Calculated properties

crystal & space group & system & method & remark & result & observed \\
\hline
H adatom on Rh(111) precovered with 4.0 CH per nm² & - & 1.01 nm² cell & r²SCAN+rVV10//rev-vdW-DF2 & the same calculation in rev-vdW-DF2 missed its lab check on clean surfaces; the slab's lower magnetic state isn't used & formation energy (against H2(g)) -0.59 eV; change in adsorption energy from the clean surface (positive if weaker) 0.05 eV & - \\
δ-yttrium dihydride & Fm$\bar{3}$m & - & RPBE & - & lattice constant a 5.247 Å & a = 5.205 Å (CaF2 type) \\